## Nb33B6N14 [P321]
DFT-PBEsol results
incompressibility: 269 GPa

## Ba2SmMgN3 [Cm]
DFT-r2SCAN results
atomic volume: 21 Å^3/atom

## MgAl3GeN5 [P21]
DFT-r2SCAN results
formation enthalpy: -1.3 eV/atom

## Li4Ni3Pd3Nb2O16 [C2/m], double counting: following, bands: r2scan, kelvin: 600
r²SCAN+DMFT at 600 K results
proportion of states on the magnetic ions at the poorer edge of the DMFT band gap, defined as 0 if the gap is absent or set by a broad band: 0.00 %

## LaTaON2 [Pna21], (010) surface
DFT-r2SCAN results
γ_surf: 1.4 J m⁻²

## TlAgHg2Te4 [I-42m]
r²SCAN+rVV10 results
formation enthalpy: -0.1 eV/atom

## RhVS4 [P2/c]
r²SCAN+rVV10 results
density: 4.28 g/cm3
energy above the convex hull of competing phases: 78 meV atom⁻¹
cohesive energy Ec: 4.60 eV/atom

## Ti3N [Cmmm]
DFT-r2SCAN results
incompressibility: 150 GPa

## Ca4Mg3H14 [P-62m]
DFT-HSE06 results
calculated energy band gap: 4.2 eV

## VPS3 [C2/m]
r²SCAN+rVV10 results
shear modulus G: 23 GPa
Young's modulus (Y): 57 GPa

## PdPtZn2 [I4/mmm]
DFT-r2SCAN results
atomic volume: 14 Å^3/atom

## ZrTi5V2Mn4C2 [I-4m2]
DFT-r2SCAN results
density: 5.67 g/cm3
energy above the convex hull of competing phases: 36 meV atom⁻¹
cohesive energy Ec: 5.15 eV/atom
total DOS at the Fermi energy: 0.70 per eV per atom